Calculated properties

We ran r2SCAN on Mn$_{2}$AgAl$_{3}$(101) surface in P4/mmm (10.7 Å film) and found that its electronic density of states near the Fermi level (within about 0.2 eV) is 0.435 states/eV per atom, its degree of spin polarisation around E$_{F}$ is -15.54 % and its largest on-site spin moment is 3.975 μ_B.
When Ta$_{3}$W$_{2}$Mo in Cmmm is calculated with r2SCAN+SOC, the cell volume per atom is 16.7 Å3/atom.